CaAs2O6 in No. 162 by r2SCAN+rVV10 → atomic volume 11 A^3/atom
GaTi2SbO8 in P2/c by r2SCANh → atomic volume 10 A^3/atom